DFT results

We ran PBE0-D3(BJ) on the gas-phase reaction Nb(SiMe3)Cl4 → NbCl4 + SiMe3 and found that its Nb-Si bond distance to the departing ligand in the reactant complex is 2.685 angstrom, its sum of Wiberg-Mayer bond orders to the leaving ligand is 0.78, its relaxed stretching force constant of the bond being broken is 111 N/m, its total Bader charge of the departing ligand in the reactant complex is 0.19 e and its De (frozen fragment geometries) is 214 kJ/mol.